InAl<sub>2</sub>N<sub>2</sub>As (#156)
functional: DFT-HSE06
density of electronic states g(E) within roughly 0.4 eV on either side of the Fermi level: 0.136 states/eV per atom

BaInAlF6 (P312)
functional: DFT-r2SCAN
electron effective mass: 0.97 m0

H4PbNCl3 (R3)
functional: DFT (LDA)
remark: doubtful: it includes the strain energy of another functional's geometry
E<sub>form</sub>: -0.96 eV atom⁻¹

Ga<sub>3</sub>B<sub>2</sub>SbN<sub>3</sub>As<sub>3</sub> (#157)
functional: DFT-r2SCAN
V/N: 14.9 Å³ per atom

BaCoO<sub>2</sub> (#129)
functional: DFT-PBEsol
remark: not the ground state
density of electronic states g(E) within roughly 0.2 eV on either side of the Fermi level: 0.806 states/eV per atom
spin polarization ratio near the Fermi energy: -59.89 %
maximum site-projected spin moment: 2.221 μ_B

Heusler MnFe<sub>2</sub>Si
functional: DFT-r2SCAN
density of electronic states g(E) within roughly 0.4 eV on either side of the Fermi level: 0.732 states/eV per atom
spin polarization ratio near the Fermi energy: 93.87 %
maximum site-projected spin moment: 2.880 μ_B

Ga<sub>6</sub>AlN<sub>3</sub>Sb<sub>4</sub> (#160)
functional: DFT-PBEsol
density of electronic states g(E) within roughly 0.4 eV on either side of the Fermi level: 0.270 states/eV per atom

NaIn<sub>2</sub>Br<sub>3</sub> (#71)
functional: DFT-PBEsol
calculated band gap: 1.39 eV